First-principles data

At the r²SCAN+D3(BJ)-ATM level, Rb2PdSSe [No. 44] shows a static dielectric constant of 8.5. According to r²SCAN+D3(BJ)-ATM, titanite-type CaSi2O5 has a static dielectric constant of 9.7. According to r2SCAN, germanium ditelluride [No. 92] (remark: doubtful) has a static dielectric constant of 14.8. At the r2SCAN level, BeMg3SeS3 [No. 8] shows a static dielectric constant of 7.7.